Simulation summary

With PBE (216 sites), we obtain for NV⁻ in 3C-SiC with side Sn at (+0.6, +0.6, 0)% strain a fine-structure parameter D of 996.5 MHz and a rhombic zero-field splitting parameter E of 46.7 MHz.